First-principles data

formula & space group & case & functional & remark & result \\
\hline
ZnPbSSe & P3m1 & -1.5% uniaxial strain along [0001] & rev-vdW-DF2 & - & energy relative to the unstrained cell 0.356 meV/atom; uniaxial stress, positive in tension -0.210 GPa \\
In$_2$NP & R3m & - & PBE+D3(BJ) & - & volume 20.6 Å³ per atom \\
Y$_2$GeSiO$_7$ & Cm & - & GGA-PBEsol & - & lowest optical phonon at the zone centre (negative if imaginary) 98.99 cm⁻¹; mean electronic relative permittivity 3.389 \\
Ir$_3$La & R$\bar{3}$m & +1.6% biaxial strain in the (0001) plane, other dimensions held & GGA-PBEsol & doubtful: the average over energy may be far from the value at the Fermi level itself, and can even change the other way & density of states within about 0.4 eV of the Fermi level 0.883 states/eV per atom \\